r²SCAN+U gives Mo$_{2}$Fe$_{7}$Li$_{7}$O$_{16}$ (space group C2/m, No. 12) a formation energy of -1.89 eV per atom.
DFT-PBE gives GdKS$_{2}$ (space group R-3m, No. 166) a magnetic moment of 0.00 μB per atom.
DFT-PBE gives Rh$_{2}$Fe$_{2}$La (space group I4/mmm, No. 139) a density of 8.26 g/cm³, an energy above competing phases of 228 meV/atom, a cohesive energy of 5.28 eV/atom and a states at Fermi level of 0.83 per eV per atom.
r²SCAN+rVV10 predicts that CrOCl (space group Pmmn) (remark: the magnetic order is undecided) has a largest atomic moment of 2.44 μB, a magnetisation of 0.74 T and a lead of parallel spins over the best other order of 0.1 meV per magnetic atom.
r²SCAN+U gives MnGeO$_{4}$ (space group P2$_{1}$/c, No. 14) a largest atomic moment of 2.58 μB, a magnetisation of 0.00 T and a lead of parallel spins over the best other order of -19 meV per magnetic atom.
DFT-PBE gives CsNaTiO3 (space group Cmcm) a calculated band gap of 3.45 eV.
PBEsol with spin-orbit coupling, self-consistent predicts that MnAcGe (space group P4/nmm, No. 129) has a self-consistent anisotropy constant K in PBEsol of 5.79 MJ/m³ and a self-consistent anisotropy energy per magnetic atom in PBEsol of 2.729 meV.
DFT-PBE predicts that Ti$_{3}$CeN$_{5}$ (space group Cmcm, No. 63) has a density of 5.97 g/cm³, an energy above competing phases of -11 meV/atom, a cohesive energy of 6.68 eV/atom and a states at Fermi level of 0.37 per eV per atom.